r²SCAN predicts that Ir self-diffusion along the coincidence interface of Ir(111) with β-Si3N4(0001) (matched at 25:3 surface cells, rotated by 30°, Si3N4 strained by 3.2% and 3.2%) (remark: this method missed its lab check; an idealized interface) has a v_Ir migration energy, [1̄01] direction of 2.44 eV, a v_Ir migration energy, [12̄1] direction of 2.44 eV, an iridium self-interstitial migration barrier, [1̄01] direction of 3.98 eV and an iridium self-interstitial migration barrier, [12̄1] direction of 3.98 eV.